First-principles data

Within optPBE-vdW, trigonal CuGa4 [P3121, No. 152] (remark: doubtful: it includes the strain energy of another functional's geometry) is found to have an energy of formation of 0.0 eV per atom.
Within DFT-LDA, neutral V_In (next to 3 N and 1 P) in trigonal In2Al2NP3 [P3m1, No. 156] (32-atom cell, from the pure elements) (remark: doubtful: it includes the strain energy of another functional's geometry) is found to have a defect formation energy of 4.7 eV.
Neutral Bi_Te in rhombohedral Sr3Bi2S4Te2 [R-3m, No. 166] (33-atom cell) was studied in r²SCAN+D3(BJ) (remark: doubtful: the moment doesn't fit the electron count, so bands are partly filled on this k-mesh), where its net spin moment of the cell equals 0.556 μB and its largest spin moment on one atom equals 0.111 μB.
A neutral H vacancy in LiCa2TcH6 [Fm-3m] (40-atom cell) was studied in DFT (PBEsol) (remark: doubtful), where its computed widest gap near the Fermi level equals 0.508 eV.
Within HSEsol, a neutral O interstitial in Sc2MnPt9 [P4/mmm] (24-atom cell) is found to have a net spin moment of the cell of 11.19 μB and a largest spin moment on one atom of 4.287 μB.
Within PET-OMat-S (machine-learned potential), neutral Mn_Ge in inverse Heusler Mn2CoGe [F-43m, No. 216] (32-atom cell, from the pure elements) is found to have a defect formation energy of 0.8 eV.
orthorhombic NiCu2Ru6 [Immm, No. 71] was studied in PET-OMat-S (machine-learned potential), where its shear modulus (Hill average) equals 115.1 GPa, its Young's modulus (Hill average) equals 296.3 GPa, its highest zone-centre vibration of the computed cell equals 242.6 cm⁻¹, its energy of mixing from NiCu8 and NiRu8 in the I4/mmm structure equals 55.02 meV/atom, its Poisson's ratio (Hill average) equals 0.288 and its longitudinal speed of sound in a polycrystal equals 5.880 km/s.
Within r2SCAN meta-GGA, Bi_Mo in wolframite-type magnesium molybdate [P2/c, No. 13] (1 in 4) is found to have a substitution energy of 7.4 eV.
Within WC, the (110) surface of Hf3Mn2Fe [P4/mmm] (8.8 Å film) (remark: doubtful: it includes the strain energy of another functional's geometry) is found to have a surface energy of 2.4 J/m².
Within DFT (PBEsol), tetragonal BaSrYTaO6 [I-4, No. 82] is found to have a volume of 14 Å³ per atom.
Within rVV10, trigonal Sn4S3Se2Te3 [P3m1, No. 156] is found to have a density of states within about 0.4 eV of the Fermi level of 0.409 states/eV per atom.
tetragonal ScZr4Ru5 [P4/mmm, No. 123] was studied in vdW-DF-cx (remark: doubtful: it includes the strain energy of another functional's geometry), where its energy of formation equals -0.7 eV per atom.